Computed values

* (100)-oriented ordered Hf0.5Zr0.5O2 surface (space group #125), terminated by 2 O, with HfZr beneath: DFT-r2SCAN surface energy σ 1.62 J/m²
* (111)-oriented Al7Ni3 surface (space group #229), Al-terminated, with Ni3Al3 beneath: DFT-r2SCAN surface energy σ 1.51 J/m²
* Cs4PbO4 (space group P21/c), (100) surface, ending in CsO over Cs: r2SCAN+rVV10 surface energy σ 0.36 J/m²
* MoSi2 (space group Pnma), (102) surface, ending in Si over 2 Si: DFT-r2SCAN surface energy σ 2.13 J/m²
* (001)-oriented BiLaBa2O6 surface (space group #12), terminated by a half layer of La, with O beneath: DFT-r2SCAN surface energy σ 1.23 J/m²
* (111)-oriented YbB6 surface (space group #221), terminated by 3 B, with Yb beneath: DFT-r2SCAN surface energy σ 1.96 J/m²
* (311)-oriented Ga2In5Mg5 surface (space group #12), Ga2In5Mg5-terminated, with Ga2In5Mg5 beneath: DFT-r2SCAN surface energy σ 0.48 J/m²
* (110)-oriented AuMn surface (space group #123), AuMn-terminated, with AuMn beneath: DFT-r2SCAN surface energy σ 1.17 J/m²
* SrIrIn2 (space group Cmcm), (010) surface, ending in Sr over 2 In: DFT-r2SCAN surface energy σ 0.73 J/m²
* (0001)-oriented Al2Co2Si surface (space group #164), Al-terminated, with Co beneath: DFT-r2SCAN surface energy σ 1.99 J/m²
* (110)-oriented Ag3N5O6 surface (space group #36), Ag-terminated, with O beneath: DFT-r2SCAN surface energy σ 0.21 J/m²
* A15 Nb3Ge (space group Pm-3n), (211) surface, ending in Nb over NbGe: DFT-r2SCAN surface energy σ 1.99 J/m²